When an O atom (bonded to 4 In; 3.73 Å from the defect) at interstitial H (charge +1; as a hydroxyl; nearest metals In at 2.4 Å, In at 2.7 Å, In at 2.8 Å, In at 2.9 Å and In at 3.3 Å) in amorphous In-Zn-O with In:Zn = 2:1 is calculated with r2SCAN (remark: not checked against measurements; a learned potential made the glass; without the cell's charged background, about 0.2 eV higher per unit of positive charge; with the core hole its sign may differ), the O 1s XPS binding energy shift (initial-state approximation) referenced to the mean of all O sites in the defect-free film is 0.01 eV and the initial-state ΔBE(O 1s) vs. the same atom without the defect is 0.29 eV.
We ran r2SCAN on an O atom (bonded to 2 In and 1 Zn; 3.77 Å from the defect) at interstitial H (charge -1; as H on metal; nearest metals In at 1.8 Å, In at 2.8 Å, Ga at 3.0 Å, Zn at 3.2 Å and In at 3.3 Å) in low-density a-InGaZnO4 (ρ = 5.24 g/cm³) (remark: not checked against measurements; a learned potential made the glass; usually not the lowest form at this charge; includes a lasting rearrangement of the glass; without the cell's charged background, about 0.2 eV higher per unit of positive charge; with the core hole its sign may differ) and found that its O 1s XPS binding energy shift (initial-state approximation) referenced to the mean of all O sites in the defect-free film is -0.77 eV and its initial-state ΔBE(O 1s) vs. the same atom without the defect is -0.13 eV.
We ran r2SCAN on an O atom (bonded to 2 In, 1 Ga and 1 Zn; 3.20 Å from the defect) at an O vacancy (charge +2; the missing O was bonded to 2 In and 2 Zn; nearest metals Zn at 2.1 Å, In at 2.1 Å, In at 2.5 Å, Zn at 2.7 Å and Zn at 3.3 Å) in non-crystalline In–Ga–Zn oxide with [In]:[Ga]:[Zn] = 1:1:2 (remark: not checked against measurements; a learned potential made the glass; without the cell's charged background, about 0.2 eV higher per unit of positive charge; with the core hole its sign may differ) and found that its O 1s XPS binding energy shift (initial-state approximation) referenced to the mean of all O sites in the defect-free film is 0.77 eV and its initial-state ΔBE(O 1s) vs. the same atom without the defect is 0.23 eV.
When an O atom (bonded to 4 Zn; 3.22 Å from the defect) at an O vacancy (charge 0; the missing O was bonded to 1 In and 3 Zn; nearest metals Zn at 1.4 Å, Zn at 1.8 Å, In at 2.0 Å, Zn at 2.5 Å and Zn at 3.1 Å) in amorphous In-Zn-O with In:Zn = 1:3 is calculated with r2SCAN (remark: not checked against measurements; a learned potential made the glass; the structure isn't a minimum in HSE06; with the core hole its sign may differ), the O 1s XPS binding energy shift (initial-state approximation) referenced to the mean of all O sites in the defect-free film is 0.00 eV and the initial-state ΔBE(O 1s) vs. the same atom without the defect is -0.11 eV.
When an O atom (bonded to 4 In; 2.57 Å from the defect) at an O vacancy holding two H (charge 0; as two H on metals; the missing O was bonded to 4 In; nearest metals In at 2.1 Å, In at 2.1 Å, In at 2.3 Å, In at 2.5 Å and In at 3.5 Å) in amorphous In-Zn-O with In:Zn = 1:1 is calculated with r2SCAN (remark: not checked against measurements; a learned potential made the glass; includes a lasting rearrangement of the glass; with the core hole its sign may differ), the O 1s XPS binding energy shift (initial-state approximation) referenced to the mean of all O sites in the defect-free film is 0.06 eV and the initial-state ΔBE(O 1s) vs. the same atom without the defect is 0.10 eV.
When an O atom (bonded to 1 In, 2 Ga and 1 Zn; to 1 In and 2 Ga without the defect; 3.71 Å from the defect) at interstitial H (charge -1; as a hydroxyl; nearest metals In at 2.5 Å, In at 2.7 Å, Ga at 2.8 Å, In at 2.8 Å and In at 2.9 Å) in amorphous In-Ga-Zn oxide (In:Ga:Zn = 2:2:1) is calculated with r2SCAN (remark: not checked against measurements; a learned potential made the glass; metals trap two of the electrons, and in HSE06 such forms are almost never as stable as charge +1; without the cell's charged background, about 0.2 eV higher per unit of positive charge; with the core hole its sign may differ), the O 1s XPS binding energy shift (initial-state approximation) referenced to the mean of all O sites in the defect-free film is -0.04 eV and the initial-state ΔBE(O 1s) vs. the same atom without the defect is -0.26 eV.
We ran r2SCAN on an O atom (bonded to 4 In; 2.87 Å from the defect) at an O vacancy holding two H (charge +2; as one H on metal and a hydroxyl; the missing O was bonded to 3 In and 1 Ga; nearest metals Ga at 1.8 Å, In at 2.3 Å, In at 2.3 Å, In at 2.3 Å and In at 3.5 Å) in non-crystalline In–Ga–Zn oxide with [In]:[Ga]:[Zn] = 5:1:3 (remark: not checked against measurements; a learned potential made the glass; without the cell's charged background, about 0.2 eV higher per unit of positive charge; with the core hole its sign may differ) and found that its O 1s XPS binding energy shift (initial-state approximation) referenced to the mean of all O sites in the defect-free film is 0.38 eV and its initial-state ΔBE(O 1s) vs. the same atom without the defect is 0.14 eV.
We ran r2SCAN on an O atom (bonded to 3 Ga; 3.21 Å from the defect) at interstitial H (charge -1; as a hydroxyl; nearest metals Ga at 2.6 Å, Ga at 2.6 Å, Ga at 2.7 Å, Ga at 2.8 Å and Ga at 2.8 Å) in amorphous In-Ga-O with In:Ga = 1:5 (remark: not checked against measurements; a learned potential made the glass; metals trap two of the electrons, and in HSE06 such forms are almost never as stable as charge +1; includes a lasting rearrangement of the glass; without the cell's charged background, about 0.2 eV higher per unit of positive charge; with the core hole its sign may differ) and found that its O 1s XPS binding energy shift (initial-state approximation) referenced to the mean of all O sites in the defect-free film is 0.12 eV and its initial-state ΔBE(O 1s) vs. the same atom without the defect is 0.34 eV.
We ran r2SCAN on an O atom (bonded to 3 In; 1.69 Å from the defect) at interstitial H (charge -1; as a hydroxyl; nearest metals In at 2.6 Å, In at 2.6 Å, In at 2.6 Å, In at 2.7 Å and In at 3.4 Å) in non-crystalline In–Ga–Zn oxide with [In]:[Ga]:[Zn] = 10:1:1 (remark: not checked against measurements; a learned potential made the glass; it may ionize in a larger cell; metals trap two of the electrons, and in HSE06 such forms are almost never as stable as charge +1; without the cell's charged background, about 0.2 eV higher per unit of positive charge; with the core hole its sign may differ) and found that its O 1s XPS binding energy shift (initial-state approximation) referenced to the mean of all O sites in the defect-free film is -0.09 eV and its initial-state ΔBE(O 1s) vs. the same atom without the defect is 0.02 eV.
We ran r2SCAN on an O atom (bonded to 2 Ga and 1 Zn; 2.92 Å from the defect) at an O vacancy holding one H (charge -1; as H on metal; the missing O was bonded to 3 Ga; nearest metals Ga at 1.8 Å, Ga at 2.2 Å, Ga at 2.4 Å, Ga at 2.8 Å and Zn at 3.2 Å) in amorphous In-Ga-Zn oxide (In:Ga:Zn = 1:4:1) (remark: not checked against measurements; a learned potential made the glass; it may ionize in a larger cell; metals trap two of the electrons, and in HSE06 such forms are almost never as stable as charge +1; without the cell's charged background, about 0.2 eV higher per unit of positive charge; with the core hole its sign may differ) and found that its O 1s XPS binding energy shift (initial-state approximation) referenced to the mean of all O sites in the defect-free film is -0.07 eV and its initial-state ΔBE(O 1s) vs. the same atom without the defect is -0.04 eV.
When an O atom (of a hydroxyl; neighbours Zn at 1.94 Å (which has 4 O), In at 2.15 Å (5 O); H at 0.971 Å; 0.97 Å from the defect) at an O vacancy holding two H (charge +2; as one H on metal and a hydroxyl; the missing O was bonded to 1 In, 1 Ga and 2 Zn; nearest metals Ga at 1.8 Å, Zn at 2.1 Å, In at 2.5 Å, Zn at 2.9 Å and Zn at 3.5 Å) in non-crystalline In–Ga–Zn oxide with [In]:[Ga]:[Zn] = 4:2:3 is calculated with r2SCAN (remark: not checked against measurements; a learned potential made the glass; without the cell's charged background, about 0.2 eV higher per unit of positive charge; with the core hole its sign may differ), the O 1s XPS binding energy shift (initial-state approximation) referenced to the mean of all O sites in the defect-free film is 1.36 eV and the initial-state ΔBE(O 1s) vs. the same atom without the defect is 1.65 eV.
We ran r2SCAN on an O atom (bonded to 3 Ga; 3.98 Å from the defect) at an O vacancy holding one H (charge +1; as H on metal; the missing O was bonded to 3 Ga; nearest metals Ga at 1.7 Å, Ga at 2.0 Å, Ga at 2.0 Å, Ga at 2.9 Å and Ga at 3.1 Å) in amorphous Ga2O3 (remark: not checked against measurements; a learned potential made the glass; without the cell's charged background, about 0.2 eV higher per unit of positive charge; with the core hole its sign may differ) and found that its O 1s XPS binding energy shift (initial-state approximation) referenced to the mean of all O sites in the defect-free film is 0.22 eV and its initial-state ΔBE(O 1s) vs. the same atom without the defect is 0.06 eV.
When an O atom (bonded to 1 In and 3 Zn; 1.83 Å from the defect) at interstitial H (charge -1; as a hydroxyl; nearest metals Zn at 2.3 Å, Zn at 2.4 Å, Zn at 2.4 Å, Zn at 2.5 Å and In at 2.8 Å) in amorphous In-Zn oxide (In:Zn = 1:5) is calculated with r2SCAN (remark: not checked against measurements; a learned potential made the glass; it may ionize in a larger cell; metals trap two of the electrons, and in HSE06 such forms are almost never as stable as charge +1; without the cell's charged background, about 0.2 eV higher per unit of positive charge; with the core hole its sign may differ), the O 1s XPS binding energy shift (initial-state approximation) referenced to the mean of all O sites in the defect-free film is 0.79 eV and the initial-state ΔBE(O 1s) vs. the same atom without the defect is 0.01 eV.
We ran r2SCAN on an O atom (bonded to 2 Ga and 1 Zn; 3.10 Å from the defect) at an O vacancy (charge +2; the missing O was bonded to 3 In and 1 Ga; nearest metals Ga at 2.1 Å, In at 2.3 Å, In at 2.4 Å, In at 2.8 Å and Zn at 2.9 Å) in non-crystalline In–Ga–Zn oxide with [In]:[Ga]:[Zn] = 3:2:1 (remark: not checked against measurements; a learned potential made the glass; includes a lasting rearrangement of the glass; without the cell's charged background, about 0.2 eV higher per unit of positive charge; with the core hole its sign may differ) and found that its O 1s XPS binding energy shift (initial-state approximation) referenced to the mean of all O sites in the defect-free film is -0.30 eV and its initial-state ΔBE(O 1s) vs. the same atom without the defect is 0.08 eV.
We ran r2SCAN on an O atom (bonded to 1 In, 1 Ga and 1 Zn; 3.73 Å from the defect) at interstitial H (charge -1; as a hydroxyl; nearest metals Zn at 2.6 Å, In at 2.6 Å, In at 2.7 Å, Ga at 3.0 Å and Ga at 3.1 Å) in non-crystalline In–Ga–Zn oxide with [In]:[Ga]:[Zn] = 1:3:2 (remark: not checked against measurements; a learned potential made the glass; metals trap two of the electrons, and in HSE06 such forms are almost never as stable as charge +1; without the cell's charged background, about 0.2 eV higher per unit of positive charge; with the core hole its sign may differ) and found that its O 1s XPS binding energy shift (initial-state approximation) referenced to the mean of all O sites in the defect-free film is 0.00 eV and its initial-state ΔBE(O 1s) vs. the same atom without the defect is -0.14 eV.
We ran r2SCAN on an O atom (neighbours Ga at 1.87 Å (which has 5 O), Zn at 1.97 Å (3 O), Zn at 2.04 Å (4 O), In at 2.40 Å (6 O); 2.4 Å from the defect) at an O vacancy (charge 0; the missing O was bonded to 1 Ga and 3 Zn; nearest metals Zn at 1.5 Å, Zn at 1.6 Å, Zn at 1.6 Å, Ga at 2.7 Å and In at 3.5 Å) in non-crystalline In–Ga–Zn oxide with [In]:[Ga]:[Zn] = 1:2:1 (remark: not checked against measurements; a learned potential made the glass; with the core hole its sign may differ) and found that its O 1s XPS binding energy shift (initial-state approximation) referenced to the mean of all O sites in the defect-free film is -0.37 eV and its initial-state ΔBE(O 1s) vs. the same atom without the defect is 0.50 eV.
When an O atom (bonded to 2 In and 1 Ga; 2.87 Å from the defect) at interstitial H (charge -1; as a hydroxyl; nearest metals In at 2.6 Å, In at 2.6 Å, Zn at 2.7 Å, In at 2.8 Å and In at 2.8 Å) in amorphous In-Ga-Zn oxide (In:Ga:Zn = 4:1:1) is calculated with r2SCAN (remark: not checked against measurements; a learned potential made the glass; metals trap two of the electrons, and in HSE06 such forms are almost never as stable as charge +1; without the cell's charged background, about 0.2 eV higher per unit of positive charge; with the core hole its sign may differ), the O 1s XPS binding energy shift (initial-state approximation) referenced to the mean of all O sites in the defect-free film is -0.17 eV and the initial-state ΔBE(O 1s) vs. the same atom without the defect is -0.34 eV.
We ran r2SCAN on an O atom (bonded to 2 In and 1 Ga; 3.91 Å from the defect) at an O vacancy holding one H (charge -1; as H on metal; the missing O was bonded to 2 In and 1 Zn; nearest metals Ga at 1.1 Å, Zn at 1.8 Å, Zn at 2.0 Å, In at 3.3 Å and Zn at 3.4 Å) in amorphous In-Ga-Zn oxide (In:Ga:Zn = 3:1:1) (remark: not checked against measurements; a learned potential made the glass; it may ionize in a larger cell; metals trap two of the electrons, and in HSE06 such forms are almost never as stable as charge +1; without the cell's charged background, about 0.2 eV higher per unit of positive charge; with the core hole its sign may differ) and found that its O 1s XPS binding energy shift (initial-state approximation) referenced to the mean of all O sites in the defect-free film is -0.44 eV and its initial-state ΔBE(O 1s) vs. the same atom without the defect is -0.08 eV.
When an O atom (bonded to 1 Ga and 2 Zn; 3.14 Å from the defect) at an O vacancy holding two H (charge 0; as two H on metals; the missing O was bonded to 2 Ga and 2 Zn; nearest metals Ga at 1.9 Å, Zn at 2.3 Å, Zn at 2.7 Å, Zn at 3.0 Å and Ga at 3.0 Å) in amorphous Ga-Zn oxide (Ga:Zn = 1:1) is calculated with r2SCAN (remark: not checked against measurements; a learned potential made the glass; with the core hole its sign may differ), the O 1s XPS binding energy shift (initial-state approximation) referenced to the mean of all O sites in the defect-free film is -0.40 eV and the initial-state ΔBE(O 1s) vs. the same atom without the defect is -0.03 eV.
When an O atom (bonded to 1 In and 2 Ga; 3.65 Å from the defect) at interstitial H (charge +1; as a hydroxyl; nearest metals In at 2.6 Å, In at 2.7 Å, Ga at 2.8 Å, In at 2.8 Å and Ga at 2.9 Å) in amorphous In-Ga-O with In:Ga = 1:1 is calculated with r2SCAN (remark: not checked against measurements; a learned potential made the glass; without the cell's charged background, about 0.2 eV higher per unit of positive charge; with the core hole its sign may differ), the O 1s XPS binding energy shift (initial-state approximation) referenced to the mean of all O sites in the defect-free film is 0.55 eV and the initial-state ΔBE(O 1s) vs. the same atom without the defect is 0.27 eV.
When an O atom (bonded to 2 In and 2 Zn; 2.74 Å from the defect) at an O vacancy (charge +2; the missing O was bonded to 1 In, 1 Ga and 2 Zn; nearest metals Zn at 2.0 Å, Ga at 2.1 Å, In at 2.3 Å, Zn at 2.8 Å and Zn at 3.0 Å) in non-crystalline In–Ga–Zn oxide with [In]:[Ga]:[Zn] = 5:1:6 is calculated with r2SCAN (remark: not checked against measurements; a learned potential made the glass; without the cell's charged background, about 0.2 eV higher per unit of positive charge; with the core hole its sign may differ), the O 1s XPS binding energy shift (initial-state approximation) referenced to the mean of all O sites in the defect-free film is 0.19 eV and the initial-state ΔBE(O 1s) vs. the same atom without the defect is 0.53 eV.